* InGaAlAsSb2 (space group C222, no. 21): DFT (r2SCAN) volume 23.3 Å³/atom
* TiNbCN (space group P4/mmm), (110) surface, 4.4 Å film: WC density of states within about 0.2 eV of the Fermi level 0.361 states/eV per atom